amorphous SiO2 with 4.1 OH per nm², reaction [C2H3O2]* + Ru(tmm)(CO)3 → [C2H3O2]Ru(tmm)(CO)2* + CO (Ru(tmm)(CO)3 = tricarbonyl(trimethylenemethane)ruthenium) at a full inhibitor layer of acetic acid (bound by AcOH + OH* → C2H3O2* + H2O; 3.4 per nm²), less one molecule per cell,, 1.45 nm² cell / r2SCAN+rVV10 (remark: an unconfirmed saddle; one patch of a glass that a learned potential made; the slab has a lower form) / length of the reacting Ru–O bond in the transition-state structure: 2.58 Å / length of the reacting Ru–C bond in the transition-state structure: 2.75 Å